| formula | case | functional | remark | core-level C 1s binding-energy shift (relative to C bonded to 2 H, O and C in gaseous Sb(OEt)3) [eV] | final-state (screening) part of the C 1s shift (relative to C bonded to 2 H, O and C in gaseous Sb(OEt)3) [eV] |
|---|---|---|---|---|---|
| hydroxylated α-cristobalite SiO2(101) (single silanols, 4.9 OH/nm²) | C atom (in a molecule with no bond to the surface; bonded to 2 H, O and C; one of 3 alike) of intact adsorbed Sb(OEt)3, coverage 0.61 × 10¹⁴ cm⁻² | r2SCAN ΔSCF on r2SCAN+rVV10 geometries | not checked against measurements; less sure, as electrons probably drifted into a level that the hole pulls down | 0.11 | -0.49 |